SCAN predicts that In<sub>2</sub>PN (#26) has a calculated band gap of 0.0 eV.
LDA gives ordered Mg<sub>0.25</sub>Zn<sub>0.75</sub>CN<sub>2</sub> (#166) an electron effective mass of 0.65 electron masses.
PET-MAD-S 1.6 (machine-learned potential) predicts that CuGaGe (#216) has a bulk modulus of 88 GPa.
mBEEF gives Sc4N2O3 (C2/m) a calculated band gap of 2.5 eV.
r²SCAN predicts that V<sub>N</sub><sup>×</sup> (site 1 of 3) in GaAlBN<sub>3</sub> (#36) (24-atom simulation cell, with respect to the elemental phases) has a formation energy of 5.0 eV.
HSE06 predicts that Mo substituting for W in MnWN2 (P63/mmc) (1 in 8) (remark: doubtful: it includes the strain energy of another functional's geometry) has a substitution energy of 0.1 eV.
PBEsol gives V<sub>3</sub>W (#63) a volume of 14 Å³ per atom.
HSE06 gives the (010) In<sub>3</sub>AsS<sub>3</sub> surface (#8) (4.0 Å thick) (remark: doubtful) an ionization energy of 6.3 eV.
HISS gives the (110) Pb<sub>3</sub>SnSe<sub>3</sub>Te surface (#99) (12.6 Å thick) a calculated band gap of 0.9 eV.
AM05 predicts that Ti<sub>V</sub> (site 3 of 3) in HfV<sub>3</sub>Al<sub>2</sub>C<sub>2</sub> (#156) (1 out of 12) has a density of states within about 0.4 eV of the Fermi level of 0.530 states/eV per atom.
r²SCAN+rVV10 predicts that Au<sub>Ag</sub> in FePd<sub>9</sub>Ag<sub>2</sub> (#123) (1 out of 4) (remark: doubtful: it includes the strain energy of another functional's geometry) has a substitution energy of -0.2 eV.
PET-OMat-S+D3(BJ) (machine-learned potential) predicts that ordered HgSe<sub>0.2</sub>Te<sub>0.8</sub> (#82) has a formation energy of -0.1 eV per atom.
r²SCAN+SOC predicts that the (100) KMoPO<sub>5</sub>Cl surface (#129) (6.4 Å thick) has a largest spin moment on one atom of 0.873 μB and a largest orbital moment on one atom, in size of 0.023 μB.
r²SCAN predicts that the (100) ordered W<sub>0.75</sub>Mo<sub>0.25</sub> surface (#129) (9.4 Å thick) has a surface energy of 4.1 J/m².
r²SCAN predicts that Mo substituting for Fe in HfFeAl5 (P4/mmm) (1 in 4) has a lattice constant a of 4.138 Å, a lattice constant c of 6.669 Å, a mean distance from the doped site to its 8 nearest neighbours of 2.516 Å and a change in volume per atom of 2.835 %.
HSE06 predicts that Bi substituting for Zn in ZnAl2GeN4 (I-42m) (1 in 5) (remark: doubtful) has a net spin moment of the cell of 0.250 μB and a largest spin moment on one atom of 0.025 μB.
HSE06 predicts that a neutral Cu interstitial in Mg2Cd2ZnTe5 (Cm) (40-atom cell) has a calculated widest gap near the Fermi level of 1.536 eV and a calculated gap between filled and empty levels of 0.000 eV.
r²SCAN gives V<sub>As</sub><sup>×</sup> (site 4 of 8) in ordered In<sub>0.375</sub>Ga<sub>0.375</sub>Al<sub>0.25</sub>As (#160) (periodic cell with 64 atoms) a mean outward shift of the defect site's first shell of neighbours of -0.180 Å and a largest shift of a host atom of 0.372 Å.
PBEsol predicts that the (110) Y<sub>5</sub>PtTe<sub>4</sub> surface (#139) (11.9 Å thick) has a work function of 3.2 eV.
HSE06 gives the (110) Ca<sub>2</sub>LaCu surface (#99) (10.2 Å thick) a calculated band gap of 0.0 eV.
PBEsol predicts that a neutral O vacancy (next to 2 Ta) in Sr2TaO4 (I4/mmm) (35-atom cell, from the pure elements) has a formation energy of 5.6 eV.
PBEsol gives Y<sub>Zr</sub> (site 4 of 4) in Sr<sub>4</sub>Zr<sub>4</sub>O<sub>11</sub> (#1) (1 out of 8) (remark: doubtful: the cell isn't fully relaxed) a substitution energy of -0.3 eV.
r²SCAN gives Zn<sub>Au</sub><sup>×</sup> in Pd<sub>4</sub>AuZn<sub>5</sub> (#123) (periodic cell with 40 atoms) a density of states within about 0.4 eV of the Fermi level of 0.251 states/eV per atom.
r²SCAN gives In<sub>5</sub>SnSbAs<sub>2</sub>Te (#1) a density of 5.512 g/cm³, a mean distance to the nearest neighbour of 2.717 Å, a lattice constant a of 6.414 Å, a lattice constant b of 7.832 Å, a lattice constant c of 7.845 Å and a mean distance from Sb to its 4 nearest neighbours of 2.835 Å.
DD-r²SCANH gives NaLi<sub>2</sub>BiO<sub>4</sub> (#69) a median energy of the optical transitions of 7.969 eV.
r²SCAN predicts that the (101) KGaPo<sub>2</sub> surface (#140) (8.2 Å thick) has an ionization energy of 4.7 eV.
HSE06 predicts that a neutral Y vacancy (14-fold site) in MgY4Rh5 (P4/mmm) (40-atom cell) has a density of states within about 0.4 eV of the Fermi level of 0.321 states/eV per atom.
HISS gives beta-Sr<sub>2</sub>SiO<sub>4</sub> a calculated widest gap near the Fermi level of 7.295 eV and a calculated gap between filled and empty levels of 7.295 eV.
r²SCAN predicts that Fe<sub>2</sub>Se<sub>2</sub>S (#5) has a formation energy of -0.2 eV per atom.
HSE06 predicts that ordered Ge<sub>0.5</sub>SiSn<sub>0.5</sub>C (#1) has a calculated widest gap near the Fermi level of 0.397 eV and a calculated gap between filled and empty levels of 0.397 eV.
WC gives the (010) Te surface (#19) (4.2 Å thick) an electron affinity of 4.4 eV. As measured, Te (P3121) has an electron affinity of 4.6 eV.
LDA gives Bi<sub>Se</sub> in Zr<sub>3</sub>Se<sub>2</sub>Te<sub>4</sub> (#164) (1 out of 8) a density of states within about 0.4 eV of the Fermi level of 0.325 states/eV per atom.